DFT results

According to LDA, SnSiO4 (C2) has an electron effective mass of 0.63 m0.